DFT results

r2SCAN run on silicon occupying aluminum sites at a Σ7 (321)/[-111] symmetrical tilt boundary in RuAl with the CsCl structure, 3.0 solute atoms per nm² finished: minimum Si-Ru distance = 2.35 Å, minimum Si-Al distance = 2.72 Å, q_Bader(Si solute) = 0.75 e, normal expansion relative to the clean grain boundary = -0.05 Å